First-principles data

vdW-DF2 run on O2 on TiN(111) with surface NH groups at full coverage in the next nitrogen lattice positions, molecular adsorption, coverage 1.08 nm⁻² (remark: an idealized termination; a bond of the surface opens) finished: shortest bond from adsorbate O to surface Ti = 1.88 Å